Computed values

| crystal | space group | case | method | remark | result |
|---|---|---|---|---|---|
| alpha-aluminum oxide | R-3c, rhombohedral | vanadium-on-Al substitution, spin magnetic moments of 1 and 2 μB in charge states +1 and 0, respectively | r2SCAN | such values missed their lab check | emission width at 0 K (electron capture at charge +1) 0.77 eV; emission width at 0 K (hole capture at charge 0) 0.70 eV |
| monoclinic hafnia | - | Si_Hf–W_Hf, N↑ − N↓ equivalent to 1 μB at q = +1 and 2 μB at q = 0, higher-lying local minimum at q = 0 | DD-r²SCAN | the host also self-traps holes; such values missed their lab check | emission width at 0 K (hole capture at charge 0) 0.54 eV |
| 4H-silicon carbide | - | N_C–N_i, C(k) site, total magnetization 0 μ_B (q = +2) and 1 μ_B (q = +1) | r2SCAN | the pair isn't bound at some charges; such values missed their lab check | emission width at 0 K (electron capture at charge +2) 0.45 eV |